Computed values

With DFT (PBEsol), we obtain for Mg2Zn3S5 (I-4m2) a directionally averaged hole effective mass (harmonic mean) of 0.489 m_e. Calculations on triclinic C22H10Cl4N2 (No. 2) with DFT-LDA (remark: doubtful) yield a directionally averaged hole effective mass (harmonic mean) of 3.673 m_e. Calculations on triclinic C13H12Cl2N2OZn (No. 2) with PBEsol+D3(BJ) (remark: doubtful) yield a directionally averaged hole effective mass (harmonic mean) of 7.321 m_e. With r2SCAN meta-GGA, we obtain for triclinic C14H12F12I2N2 (No. 2) (pressurized to 4 GPa) (remark: doubtful) a directionally averaged hole effective mass (harmonic mean) of 3.441 m_e. Calculations on trigonal thallium nitrite (No. 152) (biaxially strained by -1.2% in the (0001) plane) with SG4 yield a directionally averaged hole effective mass (harmonic mean) of 1.412 m_e, a strain energy per atom of 0.810 meV/atom and an average in-plane normal stress (+ tensile, − compressive) of -0.511 GPa. Calculations on rhombohedral Ba2LiO2F (No. 166) with r²SCAN+rVV10 yield a directionally averaged hole effective mass (harmonic mean) of 2.230 m_e. Calculations on tetragonal K2MnCl4Br2 (No. 139) (ε_[001] = -1.2%, uniaxial) with DFT-LDA (remark: doubtful) yield a directionally averaged hole effective mass (harmonic mean) of 1.139 m_e. Calculations on rhombohedral potassium hexafluorophosphate (No. 148) ([0001]–[11-20] shear strain: +5.4%) with DFT (PBEsol) yield a directionally averaged hole effective mass (harmonic mean) of 4.777 m_e, a strain energy per atom of 0.887 meV/atom and a shear stress component of 0.389 GPa.